Relaxed structures from a DFT study of Hf at the coincidence interface of Mo(110) with O-terminated α-quartz SiO2(0001)

They can include metastable forms and reference structures, such as a clean host or a free molecule. Learned potentials proposed many of the starting structures, and made any amorphous part.

A periodic cell (HfMo100O72Si30), relaxed in r2SCAN with the first 35 atoms held:
203
Lattice="-5.4572 7.7176 0 -11.8239 -5.1451 0 0.0711 -0.8247 23.7967" pbc="T T T"
Mo -11.497 -1.322 0.016
Mo -6.066 6.372 0.036
Mo -10.755 -3.882 0.142
Mo -14.227 -1.244 0.085
Mo -3.311 -1.147 0.101
Mo -9.755 1.146 0.109
Mo -10.728 4.047 0.104
Mo -8.928 -1.288 0.152
Mo -15.163 1.236 0.177
Mo -4.249 1.394 0.173
Mo -5.194 3.97 0.153
Si -12.531 -2.792 21.05
Si -7.523 -2.19 21.165
Si -2.848 -1.933 21.163
Si -14.877 1.474 21.179
Si -10.098 1.715 21.177
Si -5.642 1.717 21.191
O -11.284 -2.181 21.86
O -13.486 1.748 22.001
O -7.02 1.66 22.048
O -8.462 -3.113 22.134
O -4.182 -2.129 22.053
O -1.855 1.932 22.136
O -6.837 -1.115 22.19
O -10.925 0.724 22.181
O -9.459 2.805 22.216
O -1.784 -1.354 22.317
O -4.506 1.902 22.337
O -16.039 1.476 22.351
Mo -13.236 3.101 23.634
Mo -7.103 0.399 23.694
Mo -1.542 0.508 23.728
Mo -12.432 0.595 23.664
Mo -7.851 2.904 23.659
Mo -5.852 -2.061 23.792
Mo -11.586 2.618 2.14
Mo -11.58 -5.105 2.21
Mo -9.725 -2.567 2.225
Mo -7.02 -2.513 2.25
Mo -13.322 0.014 2.23
Mo -10.666 0.042 2.242
Mo -7.889 -0.006 2.248
Mo -5.202 0.036 2.207
Mo -14.248 2.586 2.197
Mo -8.795 2.591 2.154
Mo -6.119 2.615 2.204
Mo -3.337 2.593 2.225
Mo -9.715 5.156 2.213
Mo -7.019 5.181 2.208
Mo -12.468 -2.545 2.252
Mo -2.427 0.028 2.282
Mo -4.253 5.174 2.264
Mo -9.743 1.32 4.436
Mo -7.006 1.312 4.447
Mo -13.354 3.882 4.449
Mo -10.624 3.877 4.436
Mo -7.914 3.881 4.443
Mo -10.63 -3.84 4.469
Mo -14.268 -1.258 4.476
Mo -11.543 -1.278 4.479
Mo -6.08 -1.275 4.45
Mo -3.367 -1.258 4.462
Mo -8.833 -1.247 4.46
Mo -15.184 1.315 4.461
Mo -12.451 1.314 4.455
Mo -4.271 1.307 4.473
Mo -1.54 1.312 4.465
Mo -5.181 3.872 4.459
Mo -6.087 6.443 4.478
Mo -11.549 -5.106 6.687
Mo -12.457 -2.55 6.7
Mo -9.728 -2.555 6.693
Mo -7 -2.548 6.665
Mo -13.362 0.011 6.677
Mo -10.646 0.026 6.69
Mo -7.911 0.014 6.662
Mo -5.178 0.029 6.677
Mo -2.443 0.016 6.708
Mo -14.275 2.598 6.68
Mo -11.55 2.601 6.686
Mo -8.823 2.599 6.67
Mo -6.095 2.601 6.669
Mo -3.352 2.592 6.692
Mo -9.723 5.162 6.68
Mo -6.994 5.165 6.676
Mo -4.257 5.163 6.684
Mo -10.625 -3.815 8.926
Mo -14.283 -1.277 8.94
Mo -6.062 -1.292 8.903
Mo -3.339 -1.265 8.918
Mo -8.854 -1.234 8.895
Mo -15.19 1.318 8.883
Mo -12.457 1.313 8.877
Mo -9.725 1.298 8.901
Mo -7.015 1.333 8.871
Mo -4.227 1.278 8.895
Mo -13.38 3.875 8.929
Mo -10.639 3.865 8.928
Mo -5.168 3.894 8.906
Mo -6.08 6.454 8.869
Mo -11.549 -1.26 9.007
Mo -1.525 1.313 9.009
Mo -7.957 3.897 8.953
Mo -11.494 -5.135 11.016
Mo -7.818 0.017 10.988
Mo -13.442 0.11 11.023
Mo -5.248 0.074 10.97
Mo -11.519 2.463 10.982
Mo -5.993 2.519 10.976
Mo -6.879 5.263 11.026
Mo -7.128 -2.437 11.059
Mo -14.23 2.595 11.148
Mo -4.304 5.188 11.138
Mo -9.571 -2.455 11.205
Mo -10.839 -0.044 11.236
Mo -2.283 0.039 11.198
Mo -8.915 2.412 11.167
Mo -3.542 2.529 11.201
Hf -9.776 5.162 11.408
O -7.281 3.368 12.423
O -10.21 -4.065 12.499
O -14.7 -0.965 12.481
O -4.204 -0.807 12.62
O -12.748 2.62 12.744
O -5.928 -2.913 12.801
O -12.405 -0.075 12.805
O -0.642 0.187 12.819
O -8.576 0.9 12.751
O -5.663 5.258 12.824
O -10.055 -1.257 12.86
O -2.993 1.388 12.854
Si -6.445 4.113 13.639
Si -13.574 -0.766 13.694
Si -11.172 -4.66 13.75
Si -9.161 -0.229 13.77
Si -3.678 0.235 13.761
Si -11.989 3.628 13.759
O -13.045 -2.141 14.294
O -15.704 1.857 14.289
O -5.399 3.135 14.359
O -7.935 -0.966 14.521
O -10.768 2.932 14.57
O -2.597 -0.507 14.694
O -4.897 0.651 14.723
O -7.489 4.647 14.731
O -7.593 -3.529 14.846
O -10.111 0.411 14.904
O -14.19 -0.025 14.982
O -11.533 -3.918 15.142
Si -5.442 1.965 15.467
Si -7.808 -2.134 15.631
Si -15.207 1.067 15.595
Si -8.054 5.878 15.598
Si -12.539 -2.77 15.682
Si -10.517 1.767 15.666
O -4.078 -2.266 16.041
O -6.936 1.717 15.985
O -4.673 5.56 16.331
O -9.153 -2.212 16.49
O -11.862 1.49 16.484
O -11.717 -1.762 16.641
O -6.579 -1.847 16.618
O -1.969 1.85 16.557
O -14.41 1.936 16.703
O -9.366 2.193 16.712
O -4.535 2.39 16.715
O -7.158 6.184 16.893
Si -5.115 -2 17.243
Si -7.887 1.902 17.274
Si -10.358 -1.911 17.506
Si -13.028 1.806 17.539
Si -3.154 2.373 17.534
Si -5.674 6.066 17.505
O -4.73 -0.614 17.965
O -11.538 -5.381 18.051
O -14.736 -1.277 18.079
O -7.789 0.547 18.154
O -7.444 3.157 18.181
O -12.746 3.201 18.314
O -10.49 4.5 18.303
O -10.113 -0.554 18.354
O -10.434 -3.115 18.556
O -13.078 0.622 18.631
O -3.297 1.397 18.804
O -5.742 5.064 18.756
Si -10.953 -4.464 19.232
Si -8.788 -0.173 19.209
Si -13.914 -0.586 19.287
Si -4.099 0.082 19.268
Si -11.507 3.669 19.251
Si -6.664 3.904 19.377
O -12.98 -1.704 19.948
O -8.214 -1.518 19.871
O -10.864 2.358 19.916
O -3.015 -0.857 19.988
O -15.184 2.574 20.039
O -5.645 2.946 20.157
O -12.143 -4.158 20.271
O -5.303 0.411 20.3
O -14.867 0.027 20.444
O -8.987 0.826 20.438
O -6.41 -3.129 20.504
O -7.731 4.453 20.46

A slab (HfMo100O72Si30, net moment 3.5 μB), relaxed in r2SCAN with the first 35 atoms held:
203
Lattice="-5.4572 7.7176 0 -11.8239 -5.1451 0 0 0 35.64" pbc="T T F"
Si -12.531 -2.792 15.338
Si -7.523 -2.19 15.453
Si -14.877 1.474 15.468
Si -10.098 1.715 15.466
Si -5.642 1.717 15.479
Si -8.305 5.784 15.452
O -11.284 -2.181 16.149
O -13.486 1.748 16.289
O -7.02 1.66 16.337
O -9.639 5.588 16.342
O -8.462 -3.113 16.423
O -1.855 1.932 16.425
O -6.837 -1.115 16.478
O -10.925 0.724 16.47
O -9.459 2.805 16.505
O -16.039 1.476 16.639
O -4.506 1.902 16.625
O -7.241 6.363 16.605
Mo -7.851 2.904 17.947
Mo -13.236 3.101 17.922
Mo -7.103 0.399 17.982
Mo -1.542 0.508 18.017
Mo -12.432 0.595 17.952
Mo -11.426 -2.147 18.101
Mo -5.852 -2.061 18.081
Mo -5.995 5.548 18.121
Mo -8.857 -2.112 18.238
Mo -9.684 0.322 18.194
Mo -16.141 3.01 18.227
Mo -5.123 3.145 18.238
Mo -2.332 3.076 18.17
Mo -10.656 3.222 18.189
Mo -8.697 5.745 18.187
Mo -15.092 0.411 18.263
Mo -4.177 0.569 18.258
O -3.887 0.283 6.489
O -6.859 4.26 6.542
O -13.824 -0.553 6.608
O -9.392 -0.782 6.69
O -11.232 -4.003 6.813
O -12.021 2.917 6.926
O -3.333 3.763 7.004
O -8.003 1.274 7.316
O -9.921 -3.287 7.416
O -9.958 5.657 7.543
O -5.912 -2.206 7.768
Si -3.976 -0.501 7.882
Si -8.971 0.088 7.99
O -8.26 2.532 7.99
Si -6.903 3.516 7.963
Si -13.981 -1.16 8.093
Si -11.826 3.931 8.134
Si -10.668 -4.452 8.261
O -5.564 2.691 8.344
O -15.461 1.844 8.548
O -13.082 -2.359 8.65
O -2.564 -0.825 8.64
O -10.205 0.739 8.814
O -4.871 0.25 9.014
O -13.185 4.334 8.97
O -8.112 -0.75 9.073
O -10.796 3.3 9.225
O -7.202 4.451 9.261
O -14.232 -0.262 9.404
O -11.472 -4.1 9.623
Si -5.306 1.69 9.576
Si -7.91 5.78 9.808
Si -7.825 -2.08 9.921
Si -15.124 0.99 9.875
Si -10.449 1.889 9.911
Si -12.438 -2.867 10.034
O -9.354 5.405 10.41
O -6.639 1.544 10.456
O -4.189 2.333 10.561
O -4.63 5.59 10.606
O -6.484 -1.938 10.798
O -11.574 -1.733 10.807
O -11.695 1.45 10.848
O -14.292 1.87 10.943
O -9.183 2.037 10.904
O -9.024 -2.3 10.972
O -1.72 1.794 11.103
O -7.071 6.389 11.053
Si -5.055 -2.098 11.48
Si -7.753 1.778 11.565
Si -3.104 2.328 11.737
Si -5.653 6.102 11.74
Si -10.323 -1.903 11.811
Si -12.938 1.744 11.807
O -4.792 -0.742 12.315
O -16.897 2.283 12.415
O -2.979 3.818 12.37
O -7.73 0.447 12.496
O -7.443 3.039 12.532
O -10.474 4.388 12.547
O -12.764 3.136 12.631
O -10.128 -0.534 12.663
O -10.542 -3.061 12.904
O -13.062 0.55 12.896
O -3.478 1.388 12.995
O -5.822 5.045 12.952
Si -13.954 -0.615 13.541
Si -8.8 -0.183 13.512
Si -4.159 0.045 13.539
Si -11.521 3.65 13.52
Si -10.945 -4.451 13.56
Si -6.674 3.887 13.647
O -8.306 -1.534 14.227
O -13.037 -1.719 14.264
O -3.034 -0.808 14.324
O -10.914 2.356 14.259
O -15.162 2.643 14.403
O -5.639 2.991 14.503
O -12.146 -4.182 14.612
O -5.335 0.403 14.608
O -14.885 0.048 14.709
O -8.981 0.843 14.734
O -7.734 4.464 14.744
O -11.862 4.626 14.753
Mo -11.515 1.795 20.224
Mo -8.723 1.765 20.245
Mo -12.399 -3.367 20.339
Mo -9.657 -3.391 20.312
Mo -13.25 -0.811 20.316
Mo -10.594 -0.781 20.329
Mo -7.819 -0.831 20.33
Mo -5.131 -0.787 20.291
Mo -14.176 1.762 20.28
Mo -6.049 1.794 20.289
Mo -3.265 1.769 20.311
Mo -9.641 4.334 20.301
Mo -12.405 4.38 20.336
Mo -6.946 4.357 20.298
Mo -4.181 4.354 20.349
Mo -5.144 6.933 20.295
Mo -2.356 -0.797 20.371
Mo -8.76 -2.069 22.545
Mo -6.012 -2.098 22.53
Mo -15.112 0.49 22.546
Mo -12.375 0.496 22.544
Mo -9.671 0.498 22.515
Mo -6.929 0.482 22.54
Mo -5.11 3.046 22.55
Mo -13.289 3.058 22.531
Mo -10.551 3.058 22.521
Mo -7.841 3.054 22.535
Mo -8.755 5.64 22.546
Mo -11.473 -2.099 22.568
Mo -4.206 0.488 22.56
Mo -1.473 0.487 22.556
Mo -16.018 3.054 22.553
Mo -2.374 3.067 22.567
Mo -6.016 5.618 22.562
Mo -12.377 -3.372 24.793
Mo -9.655 -3.378 24.78
Mo -13.301 -0.802 24.779
Mo -10.568 -0.802 24.787
Mo -7.836 -0.795 24.754
Mo -5.099 -0.791 24.784
Mo -2.369 -0.797 24.788
Mo -14.207 1.774 24.774
Mo -11.479 1.765 24.761
Mo -8.748 1.774 24.752
Mo -6.017 1.781 24.764
Mo -3.288 1.774 24.78
Mo -9.659 4.345 24.758
Mo -6.923 4.348 24.766
Mo -4.2 4.343 24.784
Mo -12.381 4.352 24.751
Mo -5.104 6.924 24.78
Mo -11.482 -2.083 27.041
Mo -8.745 -2.095 27.005
Mo -6.025 -2.083 26.998
Mo -15.117 0.496 26.985
Mo -12.384 0.506 27.001
Mo -9.662 0.475 27.013
Mo -6.928 0.49 27.002
Mo -4.195 0.483 27
Mo -1.482 0.496 27.044
Mo -7.837 3.049 26.994
Mo -5.084 3.047 27.038
Mo -16.043 3.077 27.033
Mo -13.297 3.059 26.992
Mo -10.567 3.071 27.004
Mo -2.35 3.071 27.01
Mo -8.736 5.621 27.015
Mo -6.005 5.625 26.998
Mo -9.582 -3.347 29.1
Mo -2.389 -0.938 29.101
Mo -10.522 -0.757 29.093
Mo -7.811 -0.79 29.127
Mo -5.124 -0.779 29.127
Mo -13.341 -0.667 29.105
Mo -14.173 1.79 29.136
Mo -11.484 1.819 29.123
Mo -8.738 1.775 29.127
Mo -9.659 4.318 29.128
Mo -6.947 4.307 29.14
Mo -12.404 4.372 29.134
Mo -4.224 4.403 29.146
Mo -5.088 6.836 29.102
Mo -6.067 1.772 29.153
Hf -3.192 1.76 29.364

A slab (HfMo100O72Si30, net moment 3.5 μB), relaxed in r2SCAN with the first 35 atoms held:
203
Lattice="-5.4572 7.7176 0 -11.8239 -5.1451 0 0 0 35.64" pbc="T T F"
Si -12.531 -2.792 15.338
Si -7.523 -2.19 15.453
Si -14.877 1.474 15.468
Si -10.098 1.715 15.466
Si -5.642 1.717 15.479
Si -8.305 5.784 15.452
O -11.284 -2.181 16.149
O -13.486 1.748 16.289
O -7.02 1.66 16.337
O -9.639 5.588 16.342
O -8.462 -3.113 16.423
O -1.855 1.932 16.425
O -6.837 -1.115 16.478
O -10.925 0.724 16.47
O -9.459 2.805 16.505
O -16.039 1.476 16.639
O -4.506 1.902 16.625
O -7.241 6.363 16.605
Mo -7.851 2.904 17.947
Mo -13.236 3.101 17.922
Mo -7.103 0.399 17.982
Mo -1.542 0.508 18.017
Mo -12.432 0.595 17.952
Mo -11.426 -2.147 18.101
Mo -5.852 -2.061 18.081
Mo -5.995 5.548 18.121
Mo -8.857 -2.112 18.238
Mo -9.684 0.322 18.194
Mo -16.141 3.01 18.227
Mo -5.123 3.145 18.238
Mo -2.332 3.076 18.17
Mo -10.656 3.222 18.189
Mo -8.697 5.745 18.187
Mo -15.092 0.411 18.263
Mo -4.177 0.569 18.258
O -3.886 0.284 6.49
O -6.859 4.259 6.543
O -13.825 -0.553 6.608
O -9.395 -0.781 6.69
O -11.232 -4.002 6.814
O -12.019 2.918 6.925
O -3.334 3.763 7.005
O -8.005 1.275 7.315
O -9.92 -3.287 7.417
O -9.958 5.658 7.543
O -5.911 -2.206 7.769
Si -3.975 -0.5 7.882
Si -8.972 0.088 7.99
O -8.261 2.531 7.992
Si -6.903 3.515 7.964
Si -13.982 -1.16 8.093
Si -11.825 3.931 8.133
Si -10.668 -4.452 8.261
O -5.565 2.691 8.345
O -15.461 1.844 8.548
O -2.563 -0.825 8.64
O -13.083 -2.359 8.65
O -10.205 0.738 8.816
O -4.871 0.25 9.014
O -13.184 4.333 8.97
O -8.112 -0.75 9.071
O -10.796 3.3 9.225
O -7.203 4.45 9.262
O -14.232 -0.262 9.404
O -11.473 -4.1 9.623
Si -5.306 1.69 9.577
Si -7.911 5.78 9.808
Si -7.825 -2.08 9.921
Si -15.125 0.99 9.876
Si -10.449 1.889 9.912
Si -12.438 -2.868 10.034
O -9.355 5.405 10.41
O -6.639 1.543 10.456
O -4.19 2.333 10.562
O -4.631 5.591 10.606
O -6.485 -1.937 10.799
O -11.575 -1.733 10.807
O -11.696 1.451 10.848
O -14.293 1.87 10.944
O -9.183 2.037 10.905
O -9.025 -2.3 10.97
O -1.72 1.794 11.103
O -7.071 6.387 11.054
Si -5.056 -2.097 11.48
Si -7.753 1.778 11.565
Si -3.104 2.328 11.738
Si -5.653 6.102 11.741
Si -10.323 -1.903 11.811
Si -12.938 1.744 11.807
O -4.792 -0.741 12.314
O -16.898 2.284 12.415
O -2.979 3.819 12.37
O -7.729 0.448 12.497
O -7.442 3.041 12.531
O -10.475 4.389 12.547
O -12.764 3.137 12.632
O -10.127 -0.534 12.662
O -10.541 -3.061 12.904
O -13.062 0.55 12.896
O -3.478 1.389 12.996
O -5.821 5.046 12.953
Si -13.954 -0.615 13.542
Si -8.8 -0.183 13.512
Si -4.159 0.046 13.539
Si -11.521 3.65 13.52
Si -10.945 -4.451 13.559
Si -6.674 3.887 13.648
O -8.306 -1.534 14.227
O -13.037 -1.719 14.263
O -3.034 -0.809 14.323
O -10.913 2.357 14.258
O -15.162 2.643 14.402
O -5.639 2.991 14.503
O -12.146 -4.182 14.612
O -5.335 0.403 14.608
O -14.885 0.047 14.709
O -8.981 0.843 14.735
O -7.734 4.464 14.744
O -11.862 4.625 14.754
Mo -11.514 1.796 20.227
Mo -8.725 1.765 20.247
Mo -12.398 -3.366 20.338
Mo -9.655 -3.393 20.31
Mo -13.249 -0.811 20.315
Mo -10.594 -0.781 20.33
Mo -7.819 -0.831 20.333
Mo -5.132 -0.787 20.291
Mo -14.175 1.76 20.282
Mo -6.051 1.795 20.289
Mo -3.267 1.77 20.311
Mo -9.641 4.335 20.304
Mo -12.405 4.379 20.339
Mo -6.947 4.356 20.296
Mo -4.182 4.354 20.347
Mo -5.146 6.934 20.293
Mo -2.356 -0.796 20.369
Mo -6.011 -2.095 22.536
Mo -15.112 0.492 22.54
Mo -9.67 0.498 22.522
Mo -6.935 0.483 22.54
Mo -5.116 3.049 22.549
Mo -16.015 3.055 22.549
Mo -13.285 3.059 22.535
Mo -10.552 3.055 22.527
Mo -7.842 3.054 22.543
Mo -8.755 5.635 22.545
Mo -11.47 -2.103 22.562
Mo -8.76 -2.068 22.55
Mo -12.371 0.492 22.55
Mo -4.207 0.488 22.554
Mo -1.475 0.485 22.55
Mo -2.374 3.069 22.558
Mo -6.015 5.622 22.558
Mo -12.378 -3.365 24.789
Mo -9.653 -3.378 24.777
Mo -13.295 -0.8 24.765
Mo -10.561 -0.798 24.8
Mo -7.837 -0.796 24.76
Mo -5.109 -0.799 24.774
Mo -2.377 -0.796 24.785
Mo -14.205 1.774 24.77
Mo -11.473 1.772 24.766
Mo -8.749 1.773 24.763
Mo -6.021 1.774 24.764
Mo -3.292 1.772 24.774
Mo -12.382 4.341 24.756
Mo -9.659 4.342 24.766
Mo -6.936 4.346 24.771
Mo -4.198 4.343 24.779
Mo -5.11 6.918 24.776
Mo -11.489 -2.09 27.026
Mo -8.738 -2.107 27.008
Mo -6.021 -2.084 26.987
Mo -15.112 0.485 26.976
Mo -12.401 0.491 27
Mo -9.667 0.47 27.018
Mo -6.943 0.497 27.035
Mo -4.201 0.493 26.997
Mo -1.471 0.493 27.026
Mo -2.363 3.048 27.024
Mo -16.041 3.071 27.028
Mo -13.294 3.056 26.985
Mo -10.552 3.059 27.043
Mo -7.828 3.058 27.006
Mo -5.107 3.069 26.991
Mo -8.74 5.645 27.023
Mo -6.009 5.635 27.003
Mo -9.601 -3.364 29.088
Mo -7.771 -0.87 29.138
Mo -10.541 -0.755 29.081
Mo -5.13 -0.827 29.144
Mo -2.387 -0.805 29.083
Mo -13.346 -0.73 29.1
Mo -14.181 1.763 29.13
Mo -11.565 1.801 29.139
Mo -5.921 1.768 29.149
Mo -3.345 1.765 29.097
Mo -6.932 4.297 29.133
Mo -9.669 4.422 29.137
Mo -4.205 4.374 29.126
Mo -5.097 6.83 29.091
Mo -12.419 4.355 29.157
Hf -8.743 1.767 29.436

A slab (HfMo100O72Si30, net moment 3.5 μB), relaxed in r2SCAN with the first 35 atoms held:
203
Lattice="-5.4572 7.7176 0 -11.8239 -5.1451 0 0 0 35.64" pbc="T T F"
Si -12.531 -2.792 15.338
Si -7.523 -2.19 15.453
Si -14.877 1.474 15.468
Si -10.098 1.715 15.466
Si -5.642 1.717 15.479
Si -8.305 5.784 15.452
O -11.284 -2.181 16.149
O -13.486 1.748 16.289
O -7.02 1.66 16.337
O -9.639 5.588 16.342
O -8.462 -3.113 16.423
O -1.855 1.932 16.425
O -6.837 -1.115 16.478
O -10.925 0.724 16.47
O -9.459 2.805 16.505
O -16.039 1.476 16.639
O -4.506 1.902 16.625
O -7.241 6.363 16.605
Mo -7.851 2.904 17.947
Mo -13.236 3.101 17.922
Mo -7.103 0.399 17.982
Mo -1.542 0.508 18.017
Mo -12.432 0.595 17.952
Mo -11.426 -2.147 18.101
Mo -5.852 -2.061 18.081
Mo -5.995 5.548 18.121
Mo -8.857 -2.112 18.238
Mo -9.684 0.322 18.194
Mo -16.141 3.01 18.227
Mo -5.123 3.145 18.238
Mo -2.332 3.076 18.17
Mo -10.656 3.222 18.189
Mo -8.697 5.745 18.187
Mo -15.092 0.411 18.263
Mo -4.177 0.569 18.258
O -3.885 0.284 6.49
O -6.859 4.261 6.544
O -13.826 -0.553 6.609
O -9.394 -0.781 6.69
O -11.231 -4.003 6.814
O -12.017 2.918 6.925
O -3.334 3.762 7.005
O -8.002 1.274 7.317
O -9.92 -3.288 7.417
O -9.958 5.658 7.543
O -5.91 -2.205 7.77
Si -3.974 -0.5 7.883
Si -8.971 0.088 7.991
O -8.259 2.531 7.992
Si -6.902 3.516 7.964
Si -13.982 -1.16 8.093
Si -11.823 3.931 8.134
Si -10.668 -4.453 8.261
O -5.563 2.692 8.345
O -15.462 1.843 8.549
O -13.082 -2.359 8.65
O -2.562 -0.824 8.641
O -10.204 0.739 8.816
O -4.87 0.251 9.014
O -13.183 4.332 8.97
O -8.112 -0.752 9.072
O -10.794 3.3 9.225
O -7.202 4.451 9.263
O -14.233 -0.263 9.405
O -11.473 -4.1 9.623
Si -5.306 1.69 9.576
Si -7.91 5.78 9.809
Si -7.825 -2.081 9.921
Si -15.125 0.989 9.876
Si -10.449 1.889 9.913
Si -12.438 -2.867 10.034
O -9.355 5.405 10.41
O -6.64 1.543 10.454
O -4.191 2.333 10.563
O -4.631 5.59 10.607
O -6.485 -1.938 10.799
O -11.574 -1.733 10.807
O -11.696 1.451 10.847
O -14.293 1.87 10.944
O -9.183 2.038 10.907
O -9.025 -2.302 10.971
O -1.721 1.794 11.103
O -7.072 6.387 11.055
Si -5.056 -2.097 11.48
Si -7.752 1.779 11.565
Si -3.104 2.328 11.738
Si -5.653 6.103 11.742
Si -10.322 -1.903 11.811
Si -12.938 1.744 11.807
O -4.792 -0.741 12.314
O -16.898 2.286 12.414
O -2.979 3.819 12.371
O -7.727 0.45 12.498
O -7.439 3.043 12.529
O -10.474 4.389 12.547
O -12.764 3.137 12.631
O -10.125 -0.534 12.661
O -10.542 -3.059 12.906
O -13.062 0.55 12.896
O -3.478 1.389 12.996
O -5.821 5.049 12.956
Si -13.953 -0.615 13.542
Si -8.799 -0.183 13.512
Si -4.158 0.045 13.539
Si -11.521 3.65 13.52
Si -10.945 -4.45 13.56
Si -6.673 3.888 13.648
O -8.306 -1.534 14.227
O -13.037 -1.719 14.263
O -3.034 -0.809 14.324
O -10.914 2.356 14.259
O -15.162 2.643 14.402
O -5.639 2.991 14.503
O -12.146 -4.182 14.613
O -5.335 0.403 14.608
O -14.885 0.048 14.709
O -8.981 0.843 14.735
O -7.735 4.463 14.744
O -11.862 4.626 14.754
Mo -11.513 1.795 20.226
Mo -8.727 1.764 20.245
Mo -12.398 -3.368 20.339
Mo -9.657 -3.391 20.313
Mo -13.248 -0.812 20.318
Mo -10.595 -0.782 20.332
Mo -7.819 -0.831 20.333
Mo -5.133 -0.787 20.291
Mo -14.176 1.76 20.284
Mo -6.049 1.795 20.287
Mo -3.266 1.77 20.309
Mo -9.641 4.336 20.3
Mo -12.406 4.377 20.339
Mo -6.948 4.355 20.295
Mo -4.182 4.355 20.349
Mo -5.145 6.932 20.293
Mo -2.356 -0.796 20.369
Mo -8.761 -2.071 22.55
Mo -6.011 -2.096 22.534
Mo -15.112 0.492 22.543
Mo -9.67 0.496 22.522
Mo -6.938 0.482 22.538
Mo -5.112 3.046 22.547
Mo -13.286 3.058 22.535
Mo -10.553 3.051 22.528
Mo -7.84 3.057 22.528
Mo -8.758 5.635 22.538
Mo -11.469 -2.1 22.574
Mo -12.375 0.491 22.552
Mo -4.208 0.489 22.552
Mo -1.475 0.485 22.551
Mo -16.017 3.056 22.557
Mo -2.371 3.067 22.563
Mo -6.015 5.622 22.559
Mo -12.377 -3.363 24.805
Mo -9.645 -3.382 24.784
Mo -13.299 -0.798 24.774
Mo -10.566 -0.806 24.793
Mo -7.841 -0.803 24.763
Mo -5.109 -0.8 24.764
Mo -2.376 -0.791 24.785
Mo -14.202 1.769 24.784
Mo -11.478 1.764 24.764
Mo -8.754 1.764 24.77
Mo -6.025 1.776 24.756
Mo -3.287 1.774 24.78
Mo -12.39 4.341 24.756
Mo -9.657 4.339 24.758
Mo -6.938 4.347 24.758
Mo -4.195 4.343 24.78
Mo -5.108 6.925 24.774
Mo -11.494 -2.105 27.017
Mo -8.763 -2.087 27.042
Mo -6.02 -2.089 26.989
Mo -15.12 0.489 26.975
Mo -12.37 0.472 27.038
Mo -9.657 0.493 27.008
Mo -6.922 0.487 27.001
Mo -4.209 0.5 27.004
Mo -1.468 0.485 27.036
Mo -13.282 3.042 26.986
Mo -2.369 3.043 27.033
Mo -16.04 3.065 27.033
Mo -10.568 3.075 27.006
Mo -7.83 3.055 27.001
Mo -5.116 3.068 26.985
Mo -8.74 5.644 27.011
Mo -6.013 5.631 27
Mo -9.522 -3.453 29.105
Mo -7.751 -0.762 29.139
Mo -5.135 -0.832 29.122
Mo -2.403 -0.813 29.083
Mo -13.443 -0.692 29.119
Mo -14.185 1.758 29.149
Mo -8.754 1.762 29.136
Mo -5.993 1.782 29.132
Mo -3.364 1.754 29.098
Mo -11.481 1.865 29.146
Mo -6.937 4.305 29.127
Mo -12.389 4.35 29.143
Mo -9.635 4.362 29.127
Mo -4.245 4.361 29.129
Mo -5.091 6.83 29.097
Hf -10.55 -0.772 29.371
